First-principles data

Rb3ClIBr (space group Imm2, orthorhombic) by MS1 => excess enthalpy over a mechanical mixture of Immm Rb3ClBr2 and Immm Rb3ClI2 5.290 meV per atom
Rb6Cl2IBr3 (space group C2, monoclinic) by rev-vdW-DF2 (remark: doubtful: it includes the strain energy of another functional's geometry) => excess enthalpy over a mechanical mixture of Immm Rb3ClBr2 and Immm Rb3ClI2 3.399 meV per atom